Calculated properties

With r2SCAN molecular dynamics, we obtain for one impact of a neutral 5 eV Cl atom on fluorinated m-HfO2(-111) (18.3 F/nm²) (at normal incidence onto a 0 K slab, aimed 0.1 Å from the highest Hf, flight line 0.54 Å from F (height 1.8 Å above the top) and 0.10 Å from Hf (at the top)) (remark: not checked against measurements; the total energy wasn't well conserved; the error in the total energy is over a tenth of the energy lost; one trajectory, not a mean) a kinetic energy Ek of Cl after scattering from the surface of 0.36 eV and a final-to-initial energy ratio of scattered Cl of 7.1 %.